DFT results

formula; case; method; remark; result
Si₄O₅N₂ (amorphous); reaction Si-N + HBr → Si-Br + H-N of one molecule with one Si-N bond, one site selected as typical, initial bond length 1.73 Å, attacked Si linked to 2 O and 2 N, leaving-group N to 3 Si at 123° and 125° to the bond being broken; rev-vdW-DF2 on r2SCAN+rVV10 geometries; "barely checked against measurements; a learned potential made the glass; probably about 0.2 eV too low, to judge by coupled cluster on molecules; the attacked bond doesn't fully break"; "energy of the activated complex relative to the free gas and the bare glass 1.48 eV; barrier height from the molecule's lowest-energy configuration adjacent to the bond 0.55 eV"
(2×1)-reconstructed Si(100) carrying one Cl on every dimer atom; "etch step (*Si)2(*SiCl)SiCl + Cl(g) → (*Si)2SiCl2 + *SiCl• (Cl• breaking the Si-Si dimer bond; biaxially strained by -2%), 1.14 nm² slab cell"; HSE06-D3(BJ)//r2SCAN+rVV10; "this method missed its lab check on barriers; a barrierless path may exist; semilocal DFT tends to lower or remove radicals' barriers; the saddle may be that of another motion; without the halogen atom's spin-orbit coupling"; transition-state energy relative to the separated reactants -0.14 eV
non-crystalline SiC hydrogenated to 42 at.% H (cell formula Si₄₀C₄₄H₆₀); reaction Si-CH3 + HBr → Si-Br + CH4 of one molecule with one Si-CH3 bond, search over bonds of this kind, lowest result; r2SCAN on r2SCAN+rVV10 geometries; "barely checked against measurements; the glass is a bond-switching model; probably about 0.2 eV too low, to judge by coupled cluster on molecules; a higher saddle may lie on the way"; energy of the activated complex relative to the free gas and the bare glass 1.09 eV
amorphous SiOCN with 11% H (modelled as Si40O40N18C10H14); reaction Si-C + H2S → Si-SH + H-C of one molecule with one Si-C bond, at one 1.98 Å bond picked for a low transition state and for a low product, with the attacked Si bonded to 2 O, 1 N and 1 C, and the leaving C to 2 H and 2 Si at angles of 97°, 109° and 140° to the bond; PBE0-D3(BJ) on r2SCAN+rVV10 geometries; "barely checked against measurements; the glass is a bond-switching model; probably about 0.2 eV too low, to judge by coupled cluster on molecules; includes a lasting rearrangement of the glass"; energy of the activated complex relative to the free gas and the bare glass 1.14 eV